Simulation summary

KAgRuCl₆ in P312, #149 was studied in hybrid DFT (HSE06), where its formation energy equals -0.98 eV/atom.

a (101̄0)-oriented Zr₆CO₂ surface in P3̄1m, #162 (19.5 Å slab) was studied in N12 (remark: doubtful: it includes the strain energy of another functional's geometry), where its surface energy equals 1.75 J/m2.